Computed values

Calculations on Si2O3(CO3) [C2, No. 5] with r2SCAN0 yield an energy of formation of -2.43 eV/atom.

Calculations on yttrium monobromide [C2/m, No. 12] with r2SCAN+D4 yield an energy of formation of -1.41 eV/atom.

Calculations on CsB2F7 [P1, No. 1] with DFT (PBE) yield an energy of formation of -2.94 eV/atom.

With r2SCAN+rVV10, we obtain for Ca2CdCl6 [C2/c, No. 15] an energy of formation of -2.28 eV/atom.

With r2SCAN meta-GGA, we obtain for HgF2 [P-6m2] an energy of formation of -1.47 eV/atom. Experiment gives HgF2 (Fm-3m) a formation enthalpy of -418 kJ/mol, or -1.44 eV/atom (298 K).

With r2SCAN meta-GGA, we obtain for Ba2B5O9Cl [Cc, No. 9] an energy of formation of -2.83 eV/atom.

With r2SCAN+U, we obtain for Cu3Mn3O8 [Imm2, No. 44] an energy of formation of -1.44 eV/atom.

With optB86b-vdW, we obtain for CuSnF8 [C2/m, No. 12] an energy of formation of -1.75 eV/atom.

With r2SCAN meta-GGA, we obtain for Mo4CoSiB2 [I4/mcm, No. 140] an energy of formation of -0.35 eV/atom.

Calculations on CaV2O5 [Cmcm, No. 63] with r2SCAN meta-GGA yield an energy of formation of -2.85 eV/atom.

Calculations on BiPdO2Br [I4mm, No. 107] with r2SCANh yield an energy of formation of -0.80 eV/atom.

Calculations on Hf2SiO6 [C2/c, No. 15] with DFT (PBE) yield an energy of formation of -3.21 eV/atom.

With r2SCAN+U, we obtain for RbCrZrF7 [Cmcm, No. 63] an energy of formation of -3.49 eV/atom.

With DFT (PBE), we obtain for NpRh2Al2 [I4/mmm] an energy of formation of -0.52 eV/atom.

Calculations on CsCuSe [Cmcm, No. 63] with r2SCAN meta-GGA yield an energy of formation of -0.79 eV/atom.

With r2SCAN+rVV10, we obtain for TlSbO4 [Cmmm, No. 65] an energy of formation of -1.25 eV/atom.

Calculations on LuAP [I41/a, No. 88] with HSE06 hybrid DFT yield an energy of formation of -3.42 eV/atom.

Calculations on SrY2Si6 [I41/amd, No. 141] with r2SCAN meta-GGA yield an energy of formation of -0.50 eV/atom.

Calculations on KYO2 [R-3m] with DFT (PBE) yield an energy of formation of -2.76 eV/atom.

Calculations on La2ScNbO7 [Imma, No. 74] with r2SCAN meta-GGA yield an energy of formation of -3.59 eV/atom.

With DFT (PBE), we obtain for Ra(IO3)2 [C2/c, No. 15] an energy of formation of -1.02 eV/atom. In the lab, Ra(IO3)2 (phase not stated) shows a formation enthalpy of -245.4 kcal/mol (single crystal, 298 K).

With DFT (PBE), we obtain for ThAuIn [P63mc] an energy of formation of -0.59 eV/atom.

Calculations on AgSn [P63/mmc, No. 194] with r2SCAN meta-GGA yield an energy of formation of 0.10 eV/atom.

With HSEsol, we obtain for magnesium thioaluminate [I-4, No. 82] an energy of formation of -1.34 eV/atom.